DFT results

Cu2Sb-type MnAlGe, substitutional Si on the Mn site, x_Si = 12.5%; PBEsol; electronic DOS in a window of about ±0.4 eV centered on the Fermi energy: 0.535 states/eV per atom; electron spin polarization in an energy window around E$_{F}$: -28.43 %; M$_{tot}$ per cell: 10.53 μB; highest spin moment of any atom: 1.982 μB
NaCl-type SnSe, substitutional Br on the Se site, site fraction 1/16; N12; theoretical energy of the lowest unoccupied state relative to the highest occupied state: 0.000 eV
Ti3TlC [Pm-3m]; HSEsol; Hill-averaged Poisson ratio: 0.263; speed of sound (longitudinal, polycrystalline): 6.148 km/s; aggregate shear-wave velocity V$_{S}$: 3.484 km/s; elastic Debye temperature θ$_{D}$: 471.0 K
monoclinic MgCdSn$_{4}$O$_{6}$ [Cm], neutral missing O atom (next to 1 Cd, 1 Mg and 2 Sn), 36-atom supercell, referenced to the pure elements; LDA (remark: doubtful: it includes the strain energy of another functional's geometry); ΔE$_{f}$: 4.59 eV
monoclinic Ge$_{2}$Sb$_{4}$S$_{3}$Te$_{5}$ [Cm], substitutional P on the S site (site 1 of 3), site fraction 1/9; r²SCAN+rVV10; cell length a: 7.124 Å; length of lattice vector b: 4.114 Å; lattice constant c: 26.81 Å; mean dopant–neighbour distance over the 6 closest atoms: 2.845 Å; relative change in mean atomic volume: -0.172 %
monoclinic Y$_{3}$ScPt$_{4}$Ag$_{4}$ [Cm]; PET-MAD-S 1.6 (machine-learned potential); V/N: 19.7 Å³ per atom
monoclinic Mg$_{2}$Ga$_{2}$Al$_{3}$ (100) surface [C2/m], film thickness 4.7 Å; PBEsol; vacuum work function: 4.09 eV
Nb$_{2}$In$_{5}$, thin film exposing the (100) face, around 10 Å in thickness; r2SCAN; electronic DOS in a window of about ±0.2 eV centered on the Fermi energy: 0.793 states/eV per atom
tetragonal MgBePbGeP$_{4}$ [I$\bar{4}$]; PBEsol; electron effective mass m*: 0.32 mₑ
GeS2 [Fdd2], C substituting for S (site 1 of 3), 1 in 24; SOGGA11 (remark: doubtful: it includes the strain energy of another functional's geometry); ΔE$_{sub}$: 4.36 eV
hexagonal FeB$_{2}$ (10$\bar{1}$0) surface [P6$_{3}$/mmc], film thickness 7.2 Å; r2SCAN; electronic DOS in a window of about ±0.2 eV centered on the Fermi energy: 0.293 states/eV per atom; electron spin polarization in an energy window around E$_{F}$: 23.56 %; highest spin moment of any atom: 2.017 μB
Hf2S2TeSe, sheet; HSE06; theoretical bandgap energy: 1.13 eV
orthorhombic Pb$_{2}$SnS$_{3}$ (100) surface [Pmmn], film thickness 12.4 Å; PBEsol; surface formation energy: 0.33 J/m²
BaSrZn2Sn2 [P-3m1], neutral Sn vacancy, 24-atom cell, from the pure elements; PET-OMAD-S (machine-learned potential); ΔE$_{f}$: 2.25 eV
trigonal CaInVF$_{6}$ [P312]; HSE06; theoretical energy of the lowest unoccupied state relative to the highest occupied state: 3.207 eV; highest spin moment of any atom: 1.657 μB
trigonal CsYSnCl$_{6}$ [P312]; HSE12s; theoretical minimum direct band gap: 4.853 eV
trigonal In$_{6}$TeS$_{3}$Se$_{2}$ [P3m1], substitutional As on the S site (site 2 of 3), site fraction 1/9; r²SCAN+rVV10; ΔE$_{sub}$: 1.73 eV
tetragonal RuRh$_{4}$Al$_{5}$ [P4/mmm]; r²SCAN+SOC; theoretical bandgap energy: 0.00 eV
tetragonal Nb$_{3}$B$_{2}$ [P4/mbm], substitutional Fe on the Nb site (12-fold site), site fraction 1/18; HSE06; electronic DOS in a window of about ±0.4 eV centered on the Fermi energy: 0.251 states/eV per atom; electron spin polarization in an energy window around E$_{F}$: 2.26 %; M$_{tot}$ per cell: 2.831 μB; highest spin moment of any atom: 3.128 μB
HfZr [P-6m2], under +3% of biaxial strain in the (0001) plane; PBEsol; cell length a: 3.263 Å; lattice constant c: 4.946 Å
Sr2Pt4Zn3Al [P-4m2], neutral Zn vacancy (4-fold site), 40-atom cell; PBEsol; electronic DOS in a window of about ±0.4 eV centered on the Fermi energy: 0.336 states/eV per atom
hexagonal LaScNiP$_{2}$ [P6$_{3}$mc]; PBEsol; electronic DOS in a window of about ±0.2 eV centered on the Fermi energy: 0.152 states/eV per atom; Hill-averaged shear modulus G$_{H}$: 70.93 GPa; modulus of elasticity (Hill average): 176.6 GPa; single-crystal elastic constant C11: 206.4 GPa; single-crystal elastic constant C12: 80.44 GPa; single-crystal elastic constant C13: 69.11 GPa
orthorhombic Ga$_{3}$Al$_{2}$P$_{5}$ (100) surface [Imm2], film thickness 7.7 Å; HSEsol; theoretical bandgap energy: 1.99 eV
tetragonal V$_{2}$NiAu [P4/mmm]; PBEsol; electronic DOS in a window of about ±0.4 eV centered on the Fermi energy: 1.033 states/eV per atom